Within r2SCAN+rVV10, wurtzite AlN with Mg on 8.33% of the cation sites and Zr on 8.33% of the cation sites ((0001) film at +2% biaxial strain, one quasi-random Al40Mg4Zr4N48 cell) (remark: not checked against measurements) is found to have a c-axis longitudinal acoustic velocity with piezoelectric stiffening of 9.41 km s⁻¹.
Within r2SCAN+rVV10, wz-AlN:B,La with 4.17% B and 4.17% La as percentages of all cation sites (σ = 0, single SQS configuration, Al44B2La2N48) is found to have a c-axis longitudinal acoustic velocity with piezoelectric stiffening of 10.51 km s⁻¹.
Within GGA-PBEsol, wurtzite AlN with Li on 2.08% of the cation sites and Hf on 4.17% of the cation sites (stress-free, one quasi-random Al45Hf2LiN48 cell) is found to have a c-axis longitudinal acoustic velocity with piezoelectric stiffening of 9.73 km s⁻¹.
Within r²SCAN, wurtzite GaN in which Ca replaces 12.5% of the cations and 4.17% of the N sites are left vacant for charge compensation (σ = 0, single SQS configuration, Ga42Ca6N46) (remark: not checked against measurements; the gap is narrow, which makes responses unsure) is found to have a c-axis longitudinal acoustic velocity with piezoelectric stiffening of 7.19 km s⁻¹.